Simulation summary

[r2SCAN-L] CoAl2SO8 (Cmmm): total magnetic moment per atom = 0.08 μ_B/atom
[HSE06+D3] ScI3 (P63/m), relaxed from P63/m: theoretical E_g = 2.72 eV
[vdW-DF-cx] SnInScTe4, ultrathin sheet (remark: doubtful): workfunction = 4.81 eV
[vdW-DF3-opt2] Cd3SeTe2 (P-3m1): D(E) averaged from about 0.2 eV below to about 0.2 eV above E_F = 0.420 states/eV per atom
[r2SCAN] Sn5STe4 (R-3m), 8 GPa: unit-cell parameter a = 4.252 angstrom, c = 51.44 angstrom, mass per unit volume = 7.027 g/cm3, mean nearest-neighbour (NN) spacing = 2.975 angstrom, minimum distance from S to its nearest neighbors = 2.824 angstrom, longest center-to-vertex distance in the S coordination polyhedron = 2.824 angstrom
[PET-MAD-S 1.6 (machine-learned potential)] WMoGeSi3 (P4mm), +0.75% biaxial strain in the (001) plane: energy relative to the unstrained structure = 2.005 meV/atom, half-trace of the in-plane stress tensor (compression negative) = 3.092 GPa
[LDA] CdInBr3 (Pnma), keeping the MgInBr3 lattice: theoretical E_g = 1.62 eV
[r2SCAN] Pd4AuCuSn4 (Pm), +1.2% uniaxial deformation along [010]: volume = 19.0 Å³ per atom
[EAM (force field)] Pt3AgNi4 (P2/m): lowest Γ-point phonon frequency excluding acoustic modes (imaginary reported as negative) = 64.60 cm⁻¹
[r2SCAN] Y4RuNi3 (I4/mmm), under biaxial strain of -0.75% in the (001) plane: volume = 19.1 Å³ per atom
[PET-MAD-S 1.6 (machine-learned potential)] AlGa4NAs4 (R3m): G_Hill = 23.74 GPa, E_VRH = 64.63 GPa, elastic tensor component C11 = 102.5 GPa, elastic tensor component C12 = 86.24 GPa, elastic tensor component C13 = 36.85 GPa, elastic tensor component C33 = 175.9 GPa
[HSEsol] C4H12Br4FeAs (F-43m): theoretical E_g = 3.22 eV